Computed values

1. t-HfO2 (space group P42/nmc) with 6.25% W on the cation sublattice and 3.12% compensating cation vacancies per cation site, stress-free, one quasi-random Hf29W2O64 cell: r2SCAN+rVV10 (remark: the tetragonal cell is distorted, and is tetragonal only on average) effective coordination number of tungsten 5.0, mean W bond length 1.870 angstrom, effective coordination number of hafnium 6.5, mean Hf bond length 2.123 angstrom, effective coordination number of oxygen 3.0, mean O bond length 2.095 angstrom
2. Pca2₁ Hf0.5Zr0.5O2 with Al on 12.5% and W on 6.25% of the cation sites, stress-free, one quasi-random Hf13Zr13Al4W2O64 cell: r2SCAN+rVV10 effective coordination number of tungsten 5.0, mean W bond length 1.884 angstrom, effective coordination number of oxygen 3.0, mean O bond length 2.068 angstrom
3. Pca2₁ Hf0.5Zr0.5O2 with Sc on 6.25% and W on 3.12% of the cation sites, stress-free, one quasi-random Zr15Hf14Sc2WO64 cell: r2SCAN+rVV10 effective coordination number of tungsten 6.2, mean W bond length 1.966 angstrom, effective coordination number of oxygen 3.4, mean O bond length 2.126 angstrom
4. antipolar orthorhombic (Pbca) Hf0.5Zr0.5O2 with W on 6.25% of the cation sites and compensating vacancies on 3.12% of the cation sites, stress-free, one quasi-random Zr15Hf14W2O64 cell: r2SCAN+rVV10 effective coordination number of tungsten 6.4, mean W bond length 1.974 angstrom, effective coordination number of hafnium 6.8, mean Hf bond length 2.131 angstrom, effective coordination number of zirconium 6.7, mean Zr bond length 2.143 angstrom
5. orthorhombic antipolar Hf0.5Zr0.5O2 (space group No. 61, Pbca) containing calcium on 6.25% and tungsten on 6.25% of its cation sites, stress-free, one quasi-random Hf14Zr14Ca2W2O64 cell: r2SCAN+rVV10 effective coordination number of tungsten 6.6, mean W bond length 1.982 angstrom, effective coordination number of oxygen 3.3, mean O bond length 2.124 angstrom
6. rutile TiO2 with 1 Zn for Ti and 1 W for Ti in 8 formula units, lowest arrangement found, stress-free, space group Cm: r2SCAN+rVV10 (remark: not checked against measurements; functionals give different space groups) W effective coordination number 5.7, greatest distance of any W atom from its ideal site 0.15 angstrom, mean zinc–ligand distance 2.063 angstrom, shortest Zn–ligand distance 2.004 angstrom, Zn effective coordination number 5.8, greatest distance of any Zn atom from its ideal site 0.07 angstrom